Calculated properties

W (110), bare, WCl5 adsorbed on a full inhibitor layer of aniline (bound by aniline → C6H6N* + ½ H2; 2.0 per nm²), 1.48 nm² cell / r²SCAN+rVV10 (remark: not checked against measurements; the inhibitors move aside, over an unknown barrier) / molecular adsorption energy, E(surface + molecule) − E(surface) − E(molecule) -4.63 eV
Ti(CH3)Cp adsorbed on Al-terminated Al3Ti(110) / rev-vdW-DF2 / Bader charge on the adsorbate (net) -0.21 e / ΔΦ upon adsorption (1 adsorbate per 1.4 nm²) -0.48 eV / highest unscaled harmonic adsorbate frequency ω_max 3156 cm-1
Si0.5Ge0.5(100) 2×1 with a single Cl bonded to each dimer atom, etch step (*Ge)(*Si)SiCl2 + HCl(g) → (*Si)SiCl3 + *GeH (HCl breaking the Si-Ge back bond; once the site has reacted with 1 HCl), 1.22 nm² cell / r²SCAN+rVV10 (remark: includes the strain of a crowded layer; one random arrangement of the alloy) / interatomic Si-Cl distance in the activated complex (bond made by the reaction) 2.41 Å / interatomic Ge-H distance in the activated complex (bond made by the reaction) 1.85 Å / interatomic Cl-H distance in the activated complex (bond cleaved by the reaction) 1.78 Å / interatomic Si-Ge distance in the activated complex (bond cleaved by the reaction) 2.51 Å / lower bound on the imaginary frequency of the transition state 811 cm-1
gas-phase reaction PH2(SH) → PH + H2S / PBE0-D3(BJ) (remark: not checked against measurements) / reaction enthalpy change, ΔH_rxn (298 K) 223.5 kJ/mol / reaction entropy at a temperature of 298 K and a pressure of 1 bar 135 J/(mol K)
TiSi (titanium monosilicide) (Pnma, orthorhombic), V_Si–B complex / PBEsol on rescaled r²SCAN geometries (remark: not checked against measurements) / common logarithm of the vacancy content per matrix atom that puts half of the B in B–vacancy complexes at 100 °C -50.2 / common logarithm of the vacancy content per matrix atom that puts half of the B in B–vacancy complexes at 400 °C -28.1 / common logarithm of the vacancy content per matrix atom that puts half of the B in B–vacancy complexes at 800 °C -17.9
non-crystalline In–Ga–Zn oxide with [In]:[Ga]:[Zn] = 1:1:4, O atom (bonded to 2 In and 1 Zn; to 2 In and 2 Zn without the defect; 2.98 Å from the defect) at an O vacancy (charge 0; the missing O was bonded to 1 In and 3 Zn; nearest metals Zn at 1.5 Å, Zn at 1.7 Å, Zn at 1.8 Å, In at 2.3 Å and Zn at 3.3 Å) / LAK on r²SCAN geometries (remark: such values missed their lab check; a learned potential made the glass) / electric quadrupole coupling constant C_Q of the O-17 nucleus -2.74 MHz
4H-silicon carbide, complex of aluminum incorporated on the silicon sublattice and hydrogen in an interstitial position (Al_Si–H_i), 4H polytype, charge 0, Cs symmetry, local vibrational mode: the 3rd highest of 4, mostly of atoms other than the defect's H and Al, in a phonon gap / r2SCAN / fractional contribution to the mode kinetic energy from a C atom in the neighbourhood of the defect 0.40 / fractional contribution to the mode kinetic energy from a C neighbour 1.94 Å away from the Al of the defect 0.21 / squared amplitude of the normalised mass-weighted eigenvector on a C atom 1.90 Å from the defect Al, larger of 2 such values 0.05 / lesser of the fractional contributions to the mode kinetic energy from the 2 C neighbours 1.90 Å away from the Al of the defect 0.04
electron-impact dissociative attachment of RuOBr gas forming RuO and Br⁻ / CCSD(T)//ωB97X-D3(BJ) (remark: not checked against measurements; some of this molecule's thresholds have a large triples correction; a ground state's spin is unsure) / thermodynamic threshold energy at 0 K -0.17 eV